β-Si3N4(0001) with 6.0 surface NH2 and 6.0 surface NH species per square nanometre, reaction Mo(CO)6 → Mo(CO)5* + CO (neutral ligand's displacement), 1.50 nm² cell by transition-state theory on r2SCAN+rVV10 (remark: not checked against measurements) -> common logarithm of the barrier-crossing frequency per free site, in s⁻¹, from the gas at 1 Torr and 100 °C -12.5, common logarithm of the barrier-crossing frequency per free site, in s⁻¹, from the gas at 1 Torr and 200 °C -9.6, common logarithm of the barrier-crossing frequency per free site, in s⁻¹, from the gas at 1 Torr and 300 °C -7.7, common logarithm of the barrier-crossing frequency per free site, in s⁻¹, from the gas at 1 Torr and 400 °C -6.4, log10 of the rate constant in s⁻¹ from the adsorbed state at 100 °C -5.8, log10 of the rate constant in s⁻¹ from the adsorbed state at 200 °C -1.9
Cu (space group Fm-3m), solute Mn on the (111) surface, unreconstructed, with the A step (close-packed, with a square microfacet), on the vicinal (557) surface with terraces 12.4 Å wide, one Mn per 7.6 Å of step, with Mn attached to the step as an adatom by r2SCAN+rVV10 on rescaled PBEsol geometries -> magnetic moment on the Mn atom 4.3 Bohr magnetons
non-crystalline InGaZnO4 formed by cooling at 3 kelvin per picosecond, O atom (bonded to 1 Ga and 3 Zn at 1.85 to 2.12 Å), defect-free, quenched sample 7 by LAK on r2SCAN geometries (remark: such values missed their lab check; a learned potential made the glass) -> NQCC C_Q for ¹⁷O 1.37 MHz
amorphous Ga2O3, Ga atom (neighbours O at 1.85, 1.89, 1.93 and 1.97 Å; nearest metal Ga at 2.87 Å; 2.0 Å from the defect) at an O vacancy (charge +1; the missing O was bonded to 3 Ga; nearest metals Ga at 1.7 Å, Ga at 2.0 Å, Ga at 2.3 Å, Ga at 3.1 Å and Ga at 3.6 Å) by LAK on r2SCAN geometries (remark: not checked against measurements; a learned potential made the glass; the isotropic part lacks core polarization; this form is never the stable one in HSE06) -> ⁶⁹Ga isotropic HFC constant 226 MHz, principal value of A(⁶⁹Ga) with the smallest magnitude 208 MHz, gallium-69 principal hyperfine parameter A of intermediate magnitude 210 MHz, largest-magnitude ⁶⁹Ga A-tensor principal component 261 MHz
monoclinic Ga2O3 (β phase, C2/m) with a substitutional Zr density of 9.5×10²⁰/cm³ (2.5% of the Ga lattice sites), periodic array of neutral dopants, site beside 6 O, at the undoped r2SCAN lattice, no spin-orbit coupling by HSE06 on r2SCAN geometries (remark: not checked against measurements) -> Fermi-surface band velocity as a fraction of the undoped band's, corrected for folding by the dopant superlattice 1, Fermi-surface spectral weight of the unfolded band 97 %, Zr contribution to the band at the Fermi level 1.2 %, replaced-atom character of the undoped band at the Fermi surface 1.3 %
adsorbate-free Co (0001) facet, surface Co atom (bonded to 9 Co, and to 2 F of the adsorbate; 0.2 Å above the adsorbate-free surface's top heavy atom; one of 2 alike) beside the adsorbed product of the step MoF6 → MoF5* + F*, coverage 1.19 per nm² by PBEsol ΔSCF on r2SCAN+rVV10 geometries (remark: its lab check passed, but had no case like this; its calibration, in a metal, may not carry over; the product may have lower forms; about the mean of a spin-split line) -> Co 2p3/2 core-level binding energy relative to E_F (calibrated against one experimental peak) 778.10 eV
gaseous SeO2F, name: fluorodioxoselenium by CCSD(T)//ωB97X-D3(BJ) -> electron affinity (adiabatic) 4.42 eV
*BHBr2 → *BBr2 + *H over Mo(321) by harmonic transition-state theory on r2SCAN+rVV10//rev-vdW-DF2 (remark: the same calculation in rev-vdW-DF2 missed its lab check on barriers) -> log10(k_1/s⁻¹), forward step, T = 200 °C 8.4, log10(k_1/s⁻¹), forward step, T = 300 °C 9.3, log10(k_1/s⁻¹), forward step, T = 400 °C 9.9, log10 of the site-normalized backward rate constant in s⁻¹ at unit coverages, 300 °C 9.3, log₁₀ of the surface reaction probability per collision from the gas phase at 300 °C 0.0
single Cu adatom on the Ru(0001) surface whose outermost layer is one-quarter Ta by r2SCAN+rVV10 (remark: not checked against measurements; the added element's arrangement is assumed) -> hopping diffusion barrier E_hop along the lowest-barrier direction 0.344 eV
the first intermediate in the aqueous cleavage of the Hf-O bond of Hf(OH)3-OHf(OH)3 (a cluster model of HfO2) by HF2⁻, 1 further explicit water, etchant at 1 mol/L, a path on which the metal first binds the new group; at this point: with the bond whole and a new group other than water on the metal by B3LYP-D4/C-PCM -> Hf–O(leaving group) distance 1.961 Å, new Hf–F bond length 2.008 Å, entering group–reaction centre–leaving group bond angle 118 deg
reaction 5 IrSi(s) + Ir(acac)3(g) → 2 Ir3Si(s) + 3 SiO2(s) + 39/4 C(s) + 21/4 CH4(g), acac: acetylacetonate by r2SCAN+rVV10//rev-vdW-DF2 (remark: this method missed its lab check, putting depositions too far uphill) -> ZPE-uncorrected reaction energy (electronic energies only) -16.54 eV, Δ_rG at 200 °C, p_i = 1 bar for every gas -18.67 eV, Δ_rG at 300 °C, p_i = 1 bar for every gas -19.04 eV, Δ_rG at 400 °C, p_i = 1 bar for every gas -19.38 eV
amorphous SiO2 surface bearing 4.1 OH groups per nm², HfCl4 adsorbed on a full inhibitor layer of butanoic acid (bound by nPrCOOH + OH* → C4H7O2* + H2O; 3.4 per nm²), less one molecule per cell,, 1.45 nm² cell by rev-vdW-DF2//r2SCAN+rVV10 (remark: not checked against measurements; one patch of a glass that a learned potential made; the slab has a lower form) -> adsorption energy for molecular (undissociated) adsorption, negative if favorable -1.53 eV
Si0.5Ge0.5(100)-(2×1) with one H on each dimer atom, after exchanging 3.3 H per nm² for I, reaction H(surface) + 1/2 I2(g) → I(surface) + 1/2 H2(g), 1.23 nm² cell by rev-vdW-DF2//r2SCAN+rVV10 (remark: r2SCAN+rVV10 missed its lab check on metals; one random arrangement of the alloy) -> average reaction energy from zero to this coverage -1.02 eV
amorphous In-Ga-Zn oxide (In:Ga:Zn = 1:3:6), O atom (neighbours Ga at 1.84 Å (which has 4 O), Ga at 1.88 Å (4 O), Zn at 1.98 Å (4 O); 3.63 Å from the defect) at an O vacancy (charge 0; the missing O was bonded to 2 Ga and 1 Zn; nearest metals Ga at 1.3 Å, Ga at 1.3 Å, Zn at 3.0 Å, Zn at 3.0 Å and Zn at 3.5 Å) by r2SCAN with a full core hole (remark: such values missed their lab check; a learned potential made the glass; includes a lasting rearrangement of the glass) -> shift in the O K-edge absorption threshold with respect to the same atom without the defect -0.50 eV, defect-induced shift of the same atom's O K-edge absorption centroid 0.02 eV
gaseous MoCpBr2⁻, triplet, anion of: dibromo(cyclopentadienyl)molybdenum by r2SCAN-D4//ωB97X-D3(BJ) (remark: the singlet is spin-contaminated, so the true gap may differ much) -> singlet–triplet electronic energy gap (E_S − E_T) 0.36 eV
amorphous phase of In-Ga-Zn-O with 2:1:2 cation stoichiometry, Ga atom (bonded to 4 O; 3.61 Å from the defect) at an O vacancy holding one H (charge +1; as H on metal; the missing O was bonded to 1 In, 1 Ga and 1 Zn; nearest metals Ga at 1.6 Å, Zn at 2.0 Å, In at 2.4 Å, Zn at 3.5 Å and Zn at 3.7 Å) by DFT (r2SCAN) (remark: not checked against measurements; a learned potential made the glass; without the cell's charged background, about 0.2 eV higher per unit of positive charge; with the core hole its sign may differ) -> initial-state Ga 1s core-level shift (CLS) from the mean Ga binding energy in the defect-free film -0.07 eV, ΔE_B(Ga 1s, initial state) with respect to the same site in the defect-free cell 0.16 eV
rock-salt TaC, Mn(Ta) by DFT-PBEsol (remark: not checked against measurements) -> formation energy change ΔE_form for a -1.5% hydrostatic change in cell volume -118 meV, formation energy change ΔE_form for a +1.5% hydrostatic change in cell volume 101 meV, strain-induced shift in formation energy, uniaxial stress along [100], ε = -1% -64 meV, strain-induced shift in formation energy, uniaxial stress along [100], ε = +1% 40 meV
amorphous phase of In-Ga-Zn-O with 3:1:2 cation stoichiometry, H atom (of a hydroxyl; nearest O at 0.971 and 2.10 Å; its O has Zn at 2.00 Å (which has 4 O), In at 2.21 Å (5 O), In at 2.27 Å (6 O)) at interstitial H (charge +1; as a hydroxyl; nearest metals Zn at 2.2 Å, Ga at 2.5 Å, In at 2.6 Å, In at 2.9 Å and In at 2.9 Å) by DFT (r2SCAN) (remark: such values missed their lab check, which had only other elements; a learned potential made the glass) -> ²H quadrupolar coupling constant (C_Q) 0.279 MHz, EFG asymmetry parameter η 0.03
amorphous phase of In-Ga-Zn-O with 4:1:1 cation stoichiometry, In atom (bonded to 5 O; 2.76 Å from the defect) at interstitial H (charge +1; as a hydroxyl; nearest metals In at 2.3 Å, In at 2.6 Å, Zn at 2.6 Å, In at 2.6 Å and In at 2.8 Å) by HSE06 on r2SCAN geometries (remark: such values missed their lab check, which had only other elements; a learned potential made the glass) -> QCC C_Q for In-115 -171 MHz
atomic Cl adsorbed on amorphous Ta2O5 with 4.7 OH per nm², coverage 0.79 per nm² by RPBE-D3//r2SCAN+rVV10 (remark: not checked against measurements; one small patch, and a learned potential made the glass; the surface is metastable, as it has a lower form) -> binding energy to the surface (negative if bound) -0.97 eV, adsorption energy referenced to half a gas-phase Cl2 molecule 0.33 eV
c-Si, C(Si)-C(i) pair, charge -1, spin 1/2, about C2v symmetry, nucleus: Si with 1 C at 1.89 Å and 3 Si at 2.35 to 2.42 Å, 1.89 Å from the atom with the most spin, mean of 2 alike by r2SCAN on HSE06 geometries -> net spin within the atom's Voronoi cell 0.003 electrons
hydrolytic cleavage of the germanium–oxygen bond of the GeO2 model compound Ge(OH)3-OGeH3 by H2O in an aqueous medium, 3 further explicit waters, in pure water, an alternative to the lowest path found, associative path by PBE0-D3(BJ)/SMD//B3LYP-D4 (remark: this method missed its lab check) -> Gibbs free energy of activation ΔG‡ at 25 °C for the greatest climb from the reactants or any previously reached minimum 61.9 kJ/mol
gas-phase dissociative ionization e⁻ + MoO2Cl2(NHMe2) → MoO2Cl(NHMe2)⁺ + Cl + 2 e⁻ by r2SCAN-D4//ωB97X-D3(BJ) (remark: not checked against measurements) -> thermochemical onset at 0 K 10.57 eV
free-standing ZrO2 slab (parent phase: monoclinic P21/c, orientation: (110), cation layers: 5), bare by one-shot HSE06 on r2SCAN+rVV10 orbitals and geometries (remark: this method missed its lab check; the k-mesh can miss a band edge) -> depth of the bulk valence band maximum below the higher of the two surface vacuum levels 6.90 eV, ionization energy from the bulk VBM at the surface with the lower vacuum level 6.87 eV
single Ru atom on Se-deficient freestanding monolayer 1H-WSe2, two neighbouring Se atoms removed from the top surface by r2SCAN+rVV10 (remark: this method missed its lab check) -> E_ads at the most favorable site, referenced to the isolated atom, positive for binding 5.27 eV, transition-state energy for penetration relative to the free atom -1.34 eV, most favorable site energy measured from bulk ruthenium 1.40 eV, formation energy of the pass-through transition state, referenced to bulk Ru 5.33 eV, energy at the most stable site relative to an adatom on the pristine sheet -3.09 eV, relative energy of the pass-through transition state (zero: adatom on pristine sheet) 0.84 eV
bare GaN(10-10), surface N atom (bonded to H and 3 Ga; level with the adsorbate-free surface's top heavy atom) beside reacted acetic acid (split into C2H3O2 (on Ga) and H (on N)), coverage 1.01 per nm² by PBEsol ΔSCF on r2SCAN+rVV10 geometries (remark: its lab check passed, but had no case like this; other products may be lower) -> binding energy E_b of the nitrogen 1s level with respect to the vacuum level of the surface without adsorbates (calibrated to one measured line) 403.08 eV, nitrogen 1s core-electron binding energy shift (ΔCEBE) from the same level in the substrate 1.00 eV
hydroxylated anatase TiO2(001), with 4.7 terminal OH per nm², reaction O-H* + O-Ti(OiPr)3* → (O)2Ti(OiPr)2* + iPrOH (later ligand exchange; following O-H* + Ti(OiPr)4 → O-Ti(OiPr)3* + iPrOH; the grafted Ti is bonded to one O and one OH of the surface), 1.28 nm² cell by rev-vdW-DF2//r2SCAN+rVV10 (remark: r2SCAN+rVV10 missed its lab check on barriers) -> activation energy 0.12 eV, backward barrier from the adsorbed products 0.04 eV, energetic span of the reaction path, desorption included (largest rise from any state to a later one) 1.32 eV
NH3 adsorption complex on hydroxylated m-HfO2(-111) (2.3 terminal OH/nm², 2.3 bridging OH/nm², 2.3 H2O/nm²), coverage 0.76 per nm², intact by r2SCAN+rVV10 -> shortest bond from adsorbate N to surface Hf 2.37 Å, largest change in N–H bond distance upon adsorption 0.005 Å
amorphous phase of In-Ga-Zn-O with 2:2:1 cation stoichiometry, O atom (neighbours Ga at 1.84 Å (which has 4 O), Zn at 1.88 Å (4 O), In at 2.13 Å (5 O); 3.94 Å from the defect) at interstitial H (charge -1; as H on metal; nearest metals Zn at 1.7 Å, Ga at 1.7 Å, Ga at 3.1 Å, Ga at 3.4 Å and Zn at 3.5 Å) by DFT (r2SCAN) (remark: such values missed their lab check; a learned potential made the glass; usually not the lowest form at this charge) -> NQCC C_Q for ¹⁷O 3.76 MHz, EFG asymmetry parameter η 0.39
gas-phase reaction IrCl3 + H2 → IrHCl2 + HCl by CCSD(T)//PBE0-D3(BJ) (remark: not checked against measurements; the program warned about an electronic state) -> heat of reaction at 298 K (ΔH, negative if exothermic) -27.0 kJ/mol
gas-phase reaction In(acac)3 + NH3 → In(NH2)(acac)2 + Hacac, acac: acetylacetonato by PBE0-D3(BJ)//ωB97M-V (remark: not checked against measurements; the saddle lies below the separated products; the barrier from the reactants' complex may be much higher) -> one-step enthalpic barrier at 298 K, measured from the isolated reactants 67.9 kJ/mol
EtSH adsorbed on fluorinated bixbyite In2O3(111), with 3.4 bridging F per nm², coverage 0.56 per nm², intact by r2SCAN+rVV10 -> shortest bond from adsorbate S to surface In 2.69 Å, shortest S-H···F hydrogen bond length, from adsorbate H to acceptor F 1.78 Å, largest change in S–H bond distance upon adsorption 0.023 Å, largest change in S–C bond distance upon adsorption 0.013 Å